Computed values

DFT-HSE06 run on wurtzite ZnO (P63mc, No. 186), Cr replacing Zn (Cr_Zn), charge +1, spin 3/2, about Cs symmetry, nucleus: Zn with 4 O at 1.95 to 2.05 Å, 3.21 Å from the atom with the most spin finished: ⁶⁷Zn electric quadrupole coupling e²qQ/h = 15.8 MHz, EFG asymmetry parameter η = 0.16, net unpaired spin inside the atomic Voronoi polyhedron = 0.002 electrons, s-orbital spin population in the atom's PAW sphere = 0.001 electrons, local p-channel spin population (PAW-sphere projection) = 0.001 electrons
r²SCAN+rVV10 run on Ni-for-Ti substitutional defect at the coincidence heterointerface between C54 TiSi2(001) and two stacked graphene sheets, one solute atom per 0.59 nm² of interface, 1:4 surface-cell coincidence, in-plane rotation of 0.1°, in-plane strains of -2.8% and -3.4% in the graphene, a the shortest and c the longest lattice vector (remark: not checked against measurements; an idealized interface, with no sites tried inside the graphene; the fracture surfaces are metastable) finished: ΔEFS of a substitutional solute, bulk TiSi2 site to TiSi2 fracture surface (negative if bound) = -2.18 eV
optB86b-vdW on r²SCAN geometries run on orthorhombic Ni2Si (Pnma, No. 62), K replacing Ni (K_Ni), lowest-energy inequivalent site (remark: not checked against measurements) finished: defect formation energy of dissolved K, chemical potentials fixed by bulk K and bulk Ni = 5.80 eV
r²SCAN+rVV10//rev-vdW-DF2 run on Al(acac)(CH3CH(CH2)CH3)2 on the mixed Al/Ru termination of RuAl(110), acac: acetylacetonate (remark: the same calculation in rev-vdW-DF2 missed its lab check; the slab's lower magnetic state isn't used) finished: adsorption energy (negative values indicate binding) = -2.91 eV, formation energy ΔEf with respect to solid aluminum and gaseous CH4, H2O and H2 = 6.85 eV
LAK on r²SCAN geometries run on a-InGaZnO (In:Ga:Zn = 2:1:2), O atom (bonded to 2 In and 2 Zn; 3.37 Å from the defect) at interstitial H (charge +1; as a hydroxyl; nearest metals In at 2.6 Å, Zn at 2.7 Å, In at 2.7 Å, Ga at 2.7 Å and In at 3.0 Å) (remark: such values missed their lab check; a learned potential made the glass) finished: ¹⁷O quadrupolar coupling constant C_Q = -1.00 MHz
DFT-PBEsol run on adsorbate-free Cu(111), band of the Mo-O stretch of O bonded to Mo (one mode per cell) at the reacting site after the step MoO2Cl2 → MoOCl2* + O*, cell covering 0.9 square nanometres (remark: such values missed their lab check in r2SCAN+rVV10; the product may have lower forms) finished: harmonic vibrational frequency = 1001 cm⁻¹
HSE06 ΔSCF run on orthorhombic Hf0.5Zr0.5O2(100) film on an amorphous SiO2 substrate, O atom (bonded to 2 Hf at 2.12 to 2.20 Å and 2 Zr at 2.15 to 2.21 Å; 2.4 Å from the defect's centre; 5.2 Å into the orthorhombic Hf0.5Zr0.5O2 from the interface) at an O vacancy (charge -2; 5.9 Å into the orthorhombic Hf0.5Zr0.5O2 from the interface) in a stack (remark: atoms' shifts narrowly missed their lab check; one small model of the interface; the alloy is an ordered stand-in) finished: O 1s core-level binding energy shift, referenced to the mean line inside orthorhombic Hf0.5Zr0.5O2 without the defect = -0.05 eV
LAK on r²SCAN geometries run on a-In-Zn-O (cation ratio In:Zn = 2:1), In atom (bonded to 6 O; 2.03 Å from the defect) at an O vacancy (charge +2; the missing O was bonded to 3 In and 1 Zn; nearest metals In at 2.0 Å, Zn at 2.4 Å, In at 2.5 Å, In at 2.6 Å and Zn at 3.2 Å) (remark: such values missed their lab check, which had only other elements; a learned potential made the glass) finished: nuclear quadrupole interaction constant C_Q(¹¹⁵In) = -106 MHz